1. bare (100)-oriented TiN relative to amorphous Si3N4 with surface group densities of 4.3 nm⁻² for NH2 and 4.3 nm⁻² for NH, initial uptake of RuO4 after the inhibitor HCOOH (100 Pa; a full layer wherever it stays), precursor gas at 10 Pa: transition-state theory on r²SCAN+rVV10 (no better than guessing on published processes) (remark: this method missed its lab check on sticking probabilities; first steps on ideal surfaces, not a film's selectivity; one patch of a glass that a learned potential made; the slab has a lower form; this approach missed its lab check on selectivity; uptake on Si3N4 may be too low) lg of the uptake rate on TiN(100) relative to that on Si3N4, at 150 °C 6.1, lg of the uptake rate on TiN(100) relative to that on Si3N4, at 250 °C 5.6, lg of the uptake rate on TiN(100) relative to that on Si3N4, at 350 °C 4.9